Calculated properties

optB88-vdW//r2SCAN+rVV10 gives bis(dimethylamino)dimethylsilane adsorbed on clean Mo(110) (A = 1.12 nm² per cell) (remark: not checked against measurements; crowded by its periodic images) an energy of molecular adsorption, with negative values meaning bound of -1.46 eV.
optB88-vdW//r2SCAN+rVV10 gives MoOF4 adsorbed on amorphous TiO$_2$ with 4.1 OH/nm² (A = 1.46 nm² per cell) (remark: not checked against measurements; one patch of a glass that a learned potential made) an energy of molecular adsorption, with negative values meaning bound of -1.30 eV.
optB88-vdW//r2SCAN+rVV10 gives Si2H6 adsorbed on a-Si$_2$N$_2$O (NH$_2$: 1.7 nm⁻², OH: 3.4 nm⁻², NH: 3.4 nm⁻²) (A = 1.18 nm² per cell) (remark: not checked against measurements; one patch of a glass that a learned potential made; the slab has a lower form) an energy of molecular adsorption, with negative values meaning bound of -0.57 eV.
r2SCAN+rVV10 predicts that HfCl4 adsorbed on a full inhibitor layer of bis(dimethylamino)dimethylsilane (bound by SiMe2(NMe2)2 + H* → SiC4H12N* + C2H7N; 2.0 per nm²), less one molecule per cell, on β-Si3N4(0001) with 6.0 OH and 6.0 NH per nm² (1.50 nm² cell) (remark: not checked against measurements; includes a rearrangement of the surface; the slab has a lower form) has an energy of molecular adsorption, with negative values meaning bound of -1.65 eV.